r²SCAN+rVV10 gives a vertically stacked bilayer of ZrSSe over ZrSe2 (ZrSSe ordered S-Zr-Se from below) in AbC CbA stacking (stacking sequence read from the bottom up, capital letters denote anions, lattice-matched by strain) (remark: not checked against measurements) an energy measured from that of the AbC AcB stacking sequence of 64.97 meV per unit cell, an interlayer separation measured between the facing planes of atoms of 3.624 Å and a ΔV (top vacuum − bottom vacuum) of -92.7 mV.